Computed values

compound  symmetry  case  functional  E − E(Cm order, 60% unlike pairs) [meV/atom]
Rb2GeBr3Cl2I  P1  Cm order with 40% unlike pairs  PET-MAD-S 1.6 (machine-learned potential)  -1.509